Calculated properties

isolated slab with 6 metal-atom layers built from bulk antipolar Pbca HfO2 in the (100) orientation, Miller indices based on a 10.0 × 5.2 × 5.0 Å unit cell, each surface carrying 1 extra O in peroxide form per 26 Å² cell | r²SCAN+rVV10 (remark: the same calculation in HSE06 missed its lab check; the k-mesh can miss a band edge) | ionisation energy from the bulk band edge (mean of both faces) 7.94 eV
3C-SiC (F-43m), Gd on the Si site (Gd_Si), 1×10²⁰ cm⁻³ of defects in the -1 charge state, neglecting phonon-carrier scattering | HSE06 (partly with r²SCAN force constants) + T-matrix and Boltzmann transport (remark: the same calculation in r2SCAN missed its lab check on dopants that give free carriers; from a small supercell, whose images affect the defect strongly) | mean inverse phonon lifetime at 2 THz from the defect mass difference alone 2.0 ns⁻¹ | mean inverse phonon lifetime at 3 THz from the defect mass difference alone 20 ns⁻¹ | mean inverse phonon lifetime at 4 THz from the defect mass difference alone 250 ns⁻¹ | mean inverse phonon lifetime at 6 THz from the defect mass difference alone 180 ns⁻¹ | mean inverse phonon lifetime at 8 THz from the defect mass difference alone 71 ns⁻¹ | mean inverse phonon lifetime at 12 THz from the defect mass difference alone 62 ns⁻¹
Y2Au2In (P4/mbm), r2SCAN-optimized geometry | HSE06 + Boltzmann transport with a constant mean free path (remark: the same calculation in r2SCAN missed its lab check; the mean Hall coefficient's sign depends on the scattering that is assumed; so anisotropic that a polycrystal's value can lie far from the mean) | ordinary Hall coefficient R0 at 295 K in a weak field parallel to a (negative for electron-like carriers) 1.64 ×10⁻¹⁰ m³/C | ordinary weak-field Hall coefficient at 295 K with the field along the c axis (negative for electron-like carriers) -4.04 ×10⁻¹⁰ m³/C | ordinary RH at 295 K (low-field limit, directional average, negative if electron-like) -0.256 ×10⁻¹⁰ m³/C
InGaZnO4 (P2/m), N–Al complex (N_O–Al_Ga), cation-ordered supercell, global-minimum configuration found per charge state | HSE06 (remark: the supercell may bias an open shell's anisotropy; not checked against measurements) | ΔEf (q = +2, EF = E_VBM) at a hydrostatic volume change ΔV/V0 = -1.5% 166 meV | ΔEf (q = +2, EF = E_VBM) at a hydrostatic volume change ΔV/V0 = +1.5% -171 meV | formation energy at -2% (001) biaxial strain relative to the unstrained crystal, charge state +2, Fermi level at the valence band maximum -298 meV | formation energy at +2% (001) biaxial strain relative to the unstrained crystal, charge state +2, Fermi level at the valence band maximum 221 meV | strain-induced shift in formation energy for charge state q = +2 with EF at the valence band maximum, uniaxial stress along [100], ε = -1% 19 meV | strain-induced shift in formation energy for charge state q = +2 with EF at the valence band maximum, uniaxial stress along [100], ε = +1% -20 meV
amorphous In-Ga-Zn oxide (In:Ga:Zn = 2:3:1), H atom (neighbours Ga at 1.60 Å (which has 3 O), In at 1.89 Å (5 O); nearest O at 2.53 and 2.63 Å) at an O vacancy holding one H (charge +1; as H on metal; the missing O was bonded to 2 In and 1 Ga; nearest metals Ga at 1.7 Å, In at 2.1 Å, In at 3.3 Å, In at 3.5 Å and Ga at 3.6 Å) | r²SCAN (remark: such values missed their lab check, which had only other elements; a learned potential made the glass) | ²H quadrupolar coupling constant (C_Q) 0.095 MHz | asymmetry ηQ of the quadrupole coupling tensor 0.15
amorphous In-Ga-Zn oxide (In:Ga:Zn = 3:1:2), In atom (bonded to 5 O; 3.70 Å from the defect) at an O vacancy (charge 0; the missing O was bonded to 2 In and 1 Ga; nearest metals In at 1.7 Å, In at 1.9 Å, Ga at 2.3 Å, In at 3.3 Å and In at 3.7 Å) | r²SCAN (remark: not checked against measurements; a learned potential made the glass; it may ionize in a larger cell; with the core hole its sign may differ) | initial-state indium 1s core-electron binding energy minus its mean value in the film without defects -0.06 eV | initial-state In 1s core-level shift (CLS) from the same atom's binding energy in the pristine structure -0.04 eV
OH adsorbed on Si0.5Ge0.5(100), with OH on each dimer's Si and H on its Ge, on alternate sides of the row, not dissociated, surface concentration 0.82E14 cm-2 | r²SCAN+rVV10 (remark: one random arrangement of the alloy; a bond of the surface opens) | shortest bond from adsorbate O to surface Si 1.65 Å | largest Δd(O-H) on adsorption -0.011 Å
alpha-Al2O3 (R-3c), interstitial Ge, in the lowest form on its migration path | r²SCAN (remark: not checked against measurements) | relaxation volume ΔV_rel of the 0 charge state 30.8 Å3